Simulation summary

r²SCAN+rVV10 gives the ligand transfer F* + AlCl(CH3)2 → CH3* + AlFCl(CH3), which hands CH3 to a top Mg atom (originally bonded to 5 F) on MgF2 (110) surface (1.58 nm² cell) (remark: this method missed its lab check on barriers; a higher saddle may lie on the way; a lower path may exist; the barrier may be largely the molecule's release from another site; the product has a lower form; the saddle may be that of another motion) an overall barrier (largest rise from any state to a later one, desorption included) of 4.01 eV. RPBE//r²SCAN+rVV10 predicts that the reaction O-Si(OEt)3* + O → O-Si(OEt)2(OCHMe)* + OH (hydrogen abstraction by a radical; following O-H* + Si(OEt)4 → O-Si(OEt)3* + EtOH; the grafted Si is bonded to one O of the surface) on α-cristobalite SiO2(101) with 4.9 single silanols per nm² (1.63 nm² cell) (remark: not checked against measurements; no saddle was found) has an overall barrier (largest rise from any state to a later one, desorption included) of 0.15 eV.